First-principles data

GGA-PBEsol gives the (100) surface of BaAu2GaGe (P4/nmm) (6.9 Å film) a DOS within ~0.2 eV of EF of 0.654 states/eV per atom.

GGA-PBEsol predicts that Zn substituting for Tl (site 1 of 2) in RbTlBr3 (R-3) (1 in 6) has an energy of substitution of -0.12 eV.

EV93 predicts that the (010) surface of Li2PbGeS3Se (Cm) (18.4 Å film) has an electron affinity of 2.46 eV.

GGA-PBEsol predicts that a (0 0 1)-oriented tetragonal Ir2NiO6 surface (P4_2/mnm) (13.9 Å thin film) has a mean distance to the closest neighbouring atom of 1.876 angstrom, a vertical distance between the film's topmost and bottommost nuclei of 13.73 angstrom and a minimum atomic pair distance r_min of 1.749 angstrom.

WC predicts that the (110) surface of MgScHfFe (P4mm) (8.6 Å film) has a DOS within ~0.2 eV of EF of 0.754 states/eV per atom.

r²SCAN predicts that a (11-20)-oriented hexagonal LiAuC2 surface (P-6m2) (5.6 Å thin film) has an E_vac − E_VBM of 5.86 eV.

vdW-DF2 predicts that Pd8Al7Ga (Cmmm) (middle pair) has a DOS within ~0.4 eV of EF of 0.338 states/eV per atom.

r²SCAN predicts that Li substituting for Zr in rock-salt ZrC (Fm-3m) (1 in 16) has an energy of substitution of 6.20 eV.

rMS-RPBEl gives Ga2AlN2P (P63mc) a DOS within ~0.4 eV of EF of 0.046 states/eV per atom.

r²SCAN gives hexagonal YZnGe (P6_3/mmc) a DOS within ~0.4 eV of EF of 0.215 states/eV per atom.

GGA-PBEsol gives orthorhombic CrPd6Ru2 (Immm) (remark: doubtful) a volume per atom of 14.0 A^3/atom.

GGA-PBEsol predicts that a (10-10) slab of PrCd2 (thickness ~9 Å, In replacing the outermost Cd atoms) has a calculated bandgap energy of 0.00 eV.

LAK gives tetragonal Sc4Zr2Al2SiC (I4/mmm) a DOS within ~0.4 eV of EF of 0.412 states/eV per atom.

r²SCAN predicts that tetragonal Mn8In (I4/mmm) (remark: doubtful: it includes the strain energy of another functional's geometry) has a heat of formation of 0.55 eV/atom.

GGA-PBEsol predicts that a neutral B interstitial defect (B_i) in monoclinic Hf4Zr3N8 (C2/m) (30 atoms/cell) has a DOS within ~0.4 eV of EF of 0.268 states/eV per atom.

HSEsol gives a neutral Si vacancy (VSi) (site 4 of 5) in trigonal HfCo2NiSi5 (P3m1) (36 atoms/cell) a DOS within ~0.4 eV of EF of 0.255 states/eV per atom.

GGA-PBEsol predicts that hexagonal CoNi (P-6m2) has a cell length a of 2.452 angstrom, a cell parameter along the c axis of 3.989 angstrom, a calculated density of 9.403 g/cc, a mean distance to the closest neighbouring atom of 2.446 angstrom and a minimum atomic pair distance r_min of 2.446 angstrom.

DFT-LDA predicts that V substituting for Zn in Cd2HgZnTe4 (Amm2) (1 in 4) (remark: doubtful: the moment doesn't fit the electron count, so bands are partly filled on this k-mesh) has a cell spin magnetic moment of 2.75 Bohr magnetons and a highest spin moment of any atom of 2.668 Bohr magnetons.

GGA-PBEsol gives ferroelectric lithium niobate (R3c) a cell length a of 5.134 angstrom and a cell parameter along the c axis of 13.82 angstrom. When it is measured, a = 5.147, c = 13.856 Å (trigonal, distorted ilmenite type, single crystal).

rVV10 gives trigonal MnSeF (P3m1) (remark: without LO-TO splitting) a highest-frequency Γ mode without LO–TO splitting of 294 cm⁻¹.

GGA-PBEsol predicts that a (1 0 0)-oriented tetragonal EuCuOSe surface (P4/nmm) (7.8 Å thin film) has a work function Φ of 4.46 eV.

DFT-LDA gives rhombohedral CdHg4Se2Te3 (R3m) a volume per atom of 31.4 A^3/atom.

DFT-LDA gives rhombohedral MgPb3S2Se2 (R-3m) (remark: doubtful: it includes the strain energy of another functional's geometry) a heat of formation of -0.75 eV/atom.

GGA-PBEsol predicts that orthorhombic Ag2HgSiS4 (Pmn2_1) has a hole eff. mass (directional harmonic avg.) of 0.796 m₀.

r²SCAN+rVV10 gives a Fe dopant on a Pt site (FePt) in tetragonal PtNi3CuAl3 (P4mm) (sublattice concentration 1/4) an energy of substitution of 1.55 eV.

r²SCAN gives a (0 0 1)-oriented orthorhombic yttrium(III) selenide surface (Fddd) (18.1 Å thin film) a surface formation energy of 0.53 J/m^2.

r²SCAN gives a Re dopant on a Sc site (ReSc) in wolframite-type scandium tantalate (sublattice concentration 1/4) (remark: doubtful: two programs disagree under PBEsol) a highest spin moment of any atom of 1.708 Bohr magnetons.

GGA-PBEsol predicts that a (1 0 0)-oriented tetragonal Na2TlPS4 surface (I-42m) (7.0 Å thin film) has a calculated bandgap energy of 2.44 eV.

GGA-PBEsol gives the (100) surface of Cu2ZnO3 (Pmmn) (7.8 Å film) a surface formation energy of 0.85 J/m^2.

GGA-PBEsol predicts that a Cl dopant on an O site (ClO) in trigonal potassium sulfite (P-3m1) (sublattice concentration 1/18) has a cell length a of 5.985 angstrom, a cell parameter along the c axis of 7.125 angstrom, an average nearest-neighbor distance at the doped site of 2.837 angstrom and a volume change per atom of 5.174 %.

r²SCAN predicts that the (010) surface of In2AlAs3 (Imm2) (12.6 Å film) has a calculated minimum vertical band gap of 1.301 eV.

revTPSS predicts that a neutral Ta vacancy (VTa) in monoclinic TaNbO5 (Pm) (28 atoms/cell) has a cell spin magnetic moment of 5 Bohr magnetons and a highest spin moment of any atom of 0.882 Bohr magnetons.